At the G₀W₀@r2SCAN (with r2SCAN's spin-orbit coupling added) level, Tl4SiS4 [Cc] shows a minimum vertical band gap from one-shot GW with spin-orbit coupling of 3.25 eV and a lowest direct bandgap relative to the fundamental bandgap (one-shot GW with spin-orbit interaction) of 0.33 eV.
At the G₀W₀@r2SCAN (with r2SCAN's spin-orbit coupling added) level, HgIn2Te2 [R-3m] shows a minimum vertical band gap from one-shot GW with spin-orbit coupling of 1.33 eV and a lowest direct bandgap relative to the fundamental bandgap (one-shot GW with spin-orbit interaction) of 0.55 eV.
According to G₀W₀@r2SCAN (with r2SCAN's spin-orbit coupling added), NaLaSe2 [R-3m] has a minimum vertical band gap from one-shot GW with spin-orbit coupling of 3.94 eV and a lowest direct bandgap relative to the fundamental bandgap (one-shot GW with spin-orbit interaction) of 0.60 eV.
At the G₀W₀@r2SCAN (with r2SCAN's spin-orbit coupling added) level, orthorhombic ZnSiN2 [Pna21] shows a minimum vertical band gap from one-shot GW with spin-orbit coupling of 5.55 eV and a lowest direct bandgap relative to the fundamental bandgap (one-shot GW with spin-orbit interaction) of 0.35 eV.
At the G₀W₀@r2SCAN (with r2SCAN's spin-orbit coupling added) level, alpha-Zr(SO4)2 shows a minimum vertical band gap from one-shot GW with spin-orbit coupling of 6.71 eV and a lowest direct bandgap relative to the fundamental bandgap (one-shot GW with spin-orbit interaction) of 0.01 eV.
According to G₀W₀@r2SCAN (with r2SCAN's spin-orbit coupling added), Lu3Ga5O12 garnet has a minimum vertical band gap from one-shot GW with spin-orbit coupling of 5.86 eV and a lowest direct bandgap relative to the fundamental bandgap (one-shot GW with spin-orbit interaction) of 0.00 eV.
According to G₀W₀@r2SCAN (with r2SCAN's spin-orbit coupling added), GeO [P212121] has a minimum vertical band gap from one-shot GW with spin-orbit coupling of 1.85 eV and a lowest direct bandgap relative to the fundamental bandgap (one-shot GW with spin-orbit interaction) of 0.02 eV.
According to G₀W₀@r2SCAN (with r2SCAN's spin-orbit coupling added), Ti3GeO8 [P2/m] has a minimum vertical band gap from one-shot GW with spin-orbit coupling of 3.38 eV and a lowest direct bandgap relative to the fundamental bandgap (one-shot GW with spin-orbit interaction) of 0.00 eV.
At the G₀W₀@r2SCAN (with r2SCAN's spin-orbit coupling added) level, ZnCN2 [I-42d] shows a minimum vertical band gap from one-shot GW with spin-orbit coupling of 6.04 eV and a lowest direct bandgap relative to the fundamental bandgap (one-shot GW with spin-orbit interaction) of 0.41 eV.
According to G₀W₀@r2SCAN, BN [F-43m] has a minimum vertical band gap from one-shot GW with spin-orbit coupling of 11.56 eV and a lowest direct bandgap relative to the fundamental bandgap (one-shot GW with spin-orbit interaction) of 4.96 eV.
According to G₀W₀@r2SCAN (with r2SCAN's spin-orbit coupling added), Cd4ZnTe5 [R3m] has a minimum vertical band gap from one-shot GW with spin-orbit coupling of 1.52 eV and a lowest direct bandgap relative to the fundamental bandgap (one-shot GW with spin-orbit interaction) of 0.00 eV.
At the G₀W₀@r2SCAN (with r2SCAN's spin-orbit coupling added) level, BeGeSbP [Cc] shows a minimum vertical band gap from one-shot GW with spin-orbit coupling of 1.25 eV and a lowest direct bandgap relative to the fundamental bandgap (one-shot GW with spin-orbit interaction) of 0.40 eV.
According to G₀W₀@r2SCAN (with r2SCAN's spin-orbit coupling added), Sr3AsP [P21/c] has a minimum vertical band gap from one-shot GW with spin-orbit coupling of 1.37 eV and a lowest direct bandgap relative to the fundamental bandgap (one-shot GW with spin-orbit interaction) of 0.00 eV.
At the G₀W₀@r2SCAN (with r2SCAN's spin-orbit coupling added) level, AlSiTe [R-3m] shows a minimum vertical band gap from one-shot GW with spin-orbit coupling of 2.18 eV and a lowest direct bandgap relative to the fundamental bandgap (one-shot GW with spin-orbit interaction) of 0.39 eV.
At the G₀W₀@r2SCAN (with r2SCAN's spin-orbit coupling added) level, Zn2TaN3 [Cmc21] shows a minimum vertical band gap from one-shot GW with spin-orbit coupling of 3.69 eV and a lowest direct bandgap relative to the fundamental bandgap (one-shot GW with spin-orbit interaction) of 0.09 eV.
According to G₀W₀@r2SCAN (with r2SCAN's spin-orbit coupling added), Mg2ZnTe3 [Cc] has a minimum vertical band gap from one-shot GW with spin-orbit coupling of 3.28 eV and a lowest direct bandgap relative to the fundamental bandgap (one-shot GW with spin-orbit interaction) of 0.00 eV.
According to G₀W₀@r2SCAN (with r2SCAN's spin-orbit coupling added), TlScSe2 [R-3m] has a minimum vertical band gap from one-shot GW with spin-orbit coupling of 2.32 eV and a lowest direct bandgap relative to the fundamental bandgap (one-shot GW with spin-orbit interaction) of 1.04 eV.